We ran DFT-r2SCAN on antimony phosphate (SbPO₄) (space group P2₁/m, No. 11) and found that its electronic contribution to the dielectric constant from r2SCAN is 3.39.
We ran r2SCAN, of the electrons alone, at long wavelengths on As₄Te₃S₃ (space group P2₁, No. 4) and found that its refr. index is 3.010 and its birefringence is 0.871.
When LaSiAsO₆ (space group P312, No. 149) is calculated with DFT-r2SCAN, the crystal density is 5.34 g/cm3, the energy relative to the most stable decomposition products is 97 meV atom⁻¹ and the cohesive energy (E_coh) is 5.82 eV atom⁻¹.
We ran DFT-r2SCAN on La₂CuPaO₆ (space group P6₃/mmc, No. 194) (temperature: 300) and found that its lattice thermal conductivity along the most conductive direction at room temperature (BTE, r2SCAN) is 8.57 W/m-K, its r2SCAN phonon thermal conductivity κph in the direction of poorest heat conduction at room temperature is 6.21 W/m-K, its lattice thermal conductivity anisotropy κ_max/κ_min at room temperature (r2SCAN) is 1.4, its average LTC at room temperature excluding isotope scattering, from r2SCAN Boltzmann transport calculations is 7.81 W/m-K, its mean fractional phonon linewidth ⟨Γ/ω⟩ at room temperature from r²SCAN is 2.2 % and its coherence fraction κC/(κP + κC) at room temperature from r2SCAN BTE calculations is 5 %.
We ran DFT-HSE06 on Pt₄Se₃Br₂ (space group I4̄m2, No. 119) and found that its calculated smallest direct band-gap energy Eg,dir is 1.56 eV.
We ran DFT-r2SCAN on CsK₂As₇P₄ (space group P1, No. 1) and found that its net spin moment is 0.0 Bohr magnetons per atom.
We ran r2SCAN+U on LiCoF₄ (space group P2₁/c, No. 14) and found that its formation energy per atom is -2.5 eV atom⁻¹.
We ran DFT-r2SCAN on TiMo₂Sn (space group P4₂/mmc, No. 131) and found that its formation energy per atom is -0.1 eV atom⁻¹.